First-principles data

the reaction CHCHCC(O)CH2CH2CC* + O* → CCHCC(O)CH2CH2CC* + OH* on Ir(100) | harmonic transition-state theory on RPBE//rev-vdW-DF2 | log10 of the forward rate constant in s⁻¹ (200 °C, per site at unit coverages): 4.1 | log10 of the forward rate constant in s⁻¹ (300 °C, per site at unit coverages): 5.6 | log10 of the forward rate constant in s⁻¹ (400 °C, per site at unit coverages): 6.7 | log10 of the backward rate constant in s⁻¹ (300 °C, per site at unit coverages): 7.1
reaction Rh(acac)(cod)* → Rh(cod)* + acac* on Rh(111) precovered with 23.5 B per nm², 1.57 nm² cell, acac: acetylacetonate, cod: 1,5-cyclooctadiene | harmonic transition-state theory on r2SCAN+rVV10//rev-vdW-DF2 (remark: the same calculation in rev-vdW-DF2 missed its lab check on clean surfaces' barriers; the surface itself rearranges; an adsorbed state may be short-lived; the layer has a lower arrangement that the search missed; the barrier may be far too high, as the path may not begin at the reactant's lowest pose; the saddle has no imaginary mode on a rigid slab; the search may have missed a lower arrangement of the layer; DFT didn't follow the whole path; the saddle is mainly another motion than the bond's breaking; the slab's lower magnetic state isn't used; may be too fast, as any rise to the separated fragments isn't counted) | log10 of the forward rate constant in s⁻¹ (200 °C): 7.4 | log10 of the forward rate constant in s⁻¹ (300 °C): 8.4 | log10 of the forward rate constant in s⁻¹ (400 °C): 9.1